Calculated properties

According to optB88-vdW on rev-vdW-DF2 geometries, an ordered monolayer of the thiol C11H24S (R-SH → RS* + ½ H2, R = undecyl) on clean iridium (111) surface (3.93 molecules per nm², 1 per cell) (remark: not checked against measurements; noisy by about 0.05 eV) has a work function of the uncoated surface of 5.76 eV.